Crystal  Space group  System  Functional  Result
AuNb₂Se₆  C2/m, no. 12  -  r2SCAN+rVV10  magnetic moment 0.00 μB/atom
Mn₄Fe₃Al(10-2) surface  C2/m, no. 12  -  DFT (r2SCAN)  surface energy 2.03 J/m2
BaAgInSn₂(112) surface  I-4m2, no. 119  -  r2SCAN+rVV10  surface energy 0.59 J/m2
Ti₃Se₃S  Cm, no. 8  -  r2SCAN+rVV10  magnetic moment 0.00 μB/atom
PtSnSb(110) surface  P2/m, no. 10  -  RPA, on RPBE's structures  adsorption energy of OH in the RPA -0.06 eV; adsorption energy of O in the RPA 0.73 eV; adsorption energy of O less that of OH in the RPA 0.79 eV
Ta4AlC3  P63/mmc  (10-12) surface  DFT (r2SCAN)  work function 3.80 eV
RuZn6  Fm-3m  -  DFT (r2SCAN)  magnetic moment 0.00 μB/atom
NdMg₅Ni(021) surface  Cmcm, no. 63  spin-unpolarized  DFT-PBEsol  surface energy 0.97 J/m2
Ruddlesden–Popper Sr3Ti2O7  I4/mmm  K on Sr's site  the study of a defect (r2SCAN, against HSE06's band edges)  defect's formation energy in mid-gap, under the growth that favours it 0.43 eV
YBiTe₃(11-20) surface  R3m, no. 160  -  r2SCAN+rVV10  surface energy 0.70 J/m2
Hf₄NiGe₄(112) surface  C2/m, no. 12  spin-unpolarized  DFT (r2SCAN)  surface energy 1.49 J/m2
Lu₁₆HfZr₁₅O₅₆  Cm, no. 8  -  hybrid DFT (HSE06)  calculated band gap 5.81 eV
Mg₄Pd₅Sb₄  P-43m, no. 215  -  r2SCAN+rVV10  volume 19.5 Å³/atom
Ba₃WO₆  Fm-3m, no. 225  -  hybrid DFT (HSE06)  complexity factor of the electrons in HSE06 3.8; electron mass in HSE06, in the lightest direction 0.69 mₑ; electron mass in HSE06, in the heaviest direction 0.69 mₑ; least vertical distance from the electrons' band to the next, near its edge, in HSE06 1.15 eV; assured complexity factor of the electrons in HSE06 3.8; assured density-of-states mass of the electrons in HSE06 1.66 mₑ
ThRh₂In₂  Cmc2₁, no. 36  -  DFT (r2SCAN)  surface energy of the lowest termination of the easiest face 0.97 J/m²; work function of the lowest termination of the easiest face 3.90 eV
Ca₉Sn₃O₂  P-3m1, no. 164  -  the study of doping limits (r2SCAN, against HSE06's band edges)  n-type doping limit below the conduction-band bottom -0.28 eV; p-type doping limit above the valence-band top -0.42 eV
Hg3In2Te6  C2  -  r2SCAN+rVV10  density 6.93 g/cm³; energy above competing phases 2 meV/atom; cohesive energy 2.33 eV/atom
YMnW2O8  P-1  -  r2SCAN+U  calculated least direct gap 1.01 eV
Hf6RuPb2  P-62m  (21-30) surface  DFT (r2SCAN)  surface energy 1.53 J/m2
La₂Ta₂O₇Cl₂  C2/m, no. 12  -  DFT (r2SCAN)  magnetic moment 0.00 μB/atom
PrB12  Fm-3m  (331) surface  DFT (r2SCAN)  surface energy 2.66 J/m2
Li₂ThTe₃(001) surface  C2/m, no. 12  -  HSE06, as a correction to r2SCAN+rVV10  ionisation energy by HSE06 4.90 eV; electron affinity by HSE06 3.05 eV
Na₁₅Sn₄  I-43d, no. 220  -  DFT (r2SCAN)  bulk modulus 16 GPa
Heusler Rh₂MnGe(111) surface  Fm-3m, no. 225  -  DFT (r2SCAN)  surface energy 1.86 J/m2
Ca2CdSb2  Pnma  neutral Ca vacancy, Ca-rich  DFT (r2SCAN)  formation energy 2.96 eV
NdCo₉Si₄  I4/mcm, no. 140  -  DFT (r2SCAN)  root-mean-square Fermi velocity 2.66 10⁵ m/s; plasma frequency along a 2.24 eV; plasma frequency along b 2.24 eV; plasma frequency along c 2.39 eV
MnSc₃O₆  R-3, no. 148  -  hybrid DFT (HSE06)  calculated band gap 1.84 eV
Ni₄Al  I4/m, no. 87  -  DFT (r2SCAN)  magnetic moment 0.31 μB/atom
CdBe2Se3  Fdd2  -  r2SCAN+rVV10  density 5.00 g/cm³; energy above competing phases 46 meV/atom; cohesive energy 3.69 eV/atom
HfNiGe  Pnma, no. 62  -  r2SCANh  calculated band gap 0.00 eV
Ca₂PtO₄  Pbam, no. 55  -  DFT (r2SCAN)  magnetic moment 0.00 μB/atom
Co₁₀GaB₃(111) surface  Fm-3m, no. 225  -  the study of adsorption in BEEF-vdW (on RPBE's structures)  spread of the adsorption energy of O over BEEF-vdW's ensemble 0.22 eV